| crystal | symmetry | case | functional | remark | result |
|---|---|---|---|---|---|
| Ti5GaSi2 | I4/mcm, tetragonal | neutral V_Ti (14-fold site), 32-atom simulation cell, with respect to the elemental phases | SevenNet-0 (machine-learned potential) | - | E_form 2.47 eV |
| (11-20) Ru6Pt surface | R-3m, rhombohedral | 4.0 Å thick film | HSE | doubtful: it includes the strain energy of another functional's geometry | surface energy σ 2.81 J/m^2 |
| Sn3Ge4Si5 | Pm | neutral Si vacancy (site 4 of 5), 24-atom cell | GGA-PBEsol | - | electronic DOS in a window of about ±0.4 eV centered on the Fermi energy 0.213 states/eV per atom |
| Cu3AsS4 | I-42m | Na substituting for As, 1 in 4 | HSE | - | electronic DOS in a window of about ±0.4 eV centered on the Fermi energy 0.230 states/eV per atom |
| (001) Pt8PdCu2 surface | C2/m, monoclinic | 11.8 Å thick film | v2-sregTM | - | workfunction 5.20 eV |
| Pd5PtPb14 | I4mm | - | GGA-PBEsol | - | volume per atom 24.6 A^3/atom |
| (010) ordered Ga0.6Al0.4As0.6Sb0.4 surface | Cm, monoclinic | 8.3 Å thick film | HSE | - | calculated lowest direct band-gap energy E_dir 1.659 eV |
| Ba5AgZn4 | P4/mmm, tetragonal | - | GGA-PBEsol | - | wavenumber of the lowest-lying optical phonon at the Brillouin zone centre (negative if imaginary) 27.68 cm⁻¹ |